First-principles data

Crystal, System, Functional, Remark, Ru 3d5/2 core-level binding energy relative to EF (calibrated against one experimental peak) [eV], Ru 3d5/2 binding energy shift relative to the substrate peak [eV]
"Ru(0001), with a quarter layer of O in hcp hollows (2×2)", "surface Ru atom (bonded to H and 9 Ru; 1.2 Å below the adsorbate-free surface's top heavy atom; one of 2 alike) beside intact adsorbed Hf(NEtMe)4, coverage 0.57 per nm²", RPBE ΔSCF on r²SCAN+rVV10 geometries, "its lab check passed, but had no case like this", 279.57, -0.43